With DFT-PBEsol, we obtain for MgY2Cu (P4mm) (on the lattice of MgY2Ag) (remark: doubtful: two programs disagree under PBEsol) a density of states within about 0.2 eV of the Fermi level of 1.089 states/eV per atom, a largest spin moment on one atom of 0.262 μB, a Drude plasma energy (mean over directions) of 3.655 eV, a Drude plasma energy (along c) of 3.096 eV, a resistivity times mean free path, ρλ (mean over directions) of 13.32 10⁻¹⁶ Ω m² and a resistivity times mean free path, ρλ (in the basal plane) of 11.73 10⁻¹⁶ Ω m².
With hybrid DFT (HSE06), we obtain for RuPt₃ (I4/mmm, no. 139) (using the RuIr₃ cell parameters) a density of states within about 0.2 eV of the Fermi level of 0.778 states/eV per atom and a mean Fermi velocity of 5.210 10⁵ m/s.
Calculations on PrPdSn (P-62m) with PBEsol+U+SOC yield a density of states within about 0.2 eV of the Fermi level of 0.296 states/eV per atom, a largest spin moment on one atom of 1.906 μB and a largest orbital moment on one atom, in size of 0.846 μB.
Calculations on CaScNi₂As₂ (P-3m1, no. 164) (using the CaYNi₂As₂ cell parameters) with optB86b-vdW yield a density of states within about 0.2 eV of the Fermi level of 0.560 states/eV per atom.